DFT-r2SCAN run on Ca2HfNbAs4 (space group P2/m) finished: (ρλ)_max (worst transport axis) = 51.0 ×10⁻¹⁶ Ω m²
DFT-r2SCAN run on Sr3Cu2IrO9 (space group P-3m1, trigonal) finished: (ρλ)_max (worst transport axis) = 970 ×10⁻¹⁶ Ω m²
DFT-r2SCAN run on Ti4Sn2C (space group I4/mmm, tetragonal) finished: (ρλ)_max (worst transport axis) = 60.9 ×10⁻¹⁶ Ω m²
DFT-r2SCAN run on BaAg2P2 (space group I4/mmm) finished: (ρλ)_max (worst transport axis) = 72.9 ×10⁻¹⁶ Ω m²